Computed values

formula & space group & system & method & remark & result \\
\hline
MgNiO2 & P4/mmm, tetragonal & (0 0 1) surface plane & r²SCAN & - & surface energy per unit area 1.16 J/m2 \\
Hf5CuSb3 & P6_3/mcm, hexagonal & (10-10) surface plane & RPBE & on (10−10), with the saddle 0.05 eV below the gas & activation barrier Ea for dissociating gaseous H2O on the surface, calculated with the RPBE functional 0.00 eV \\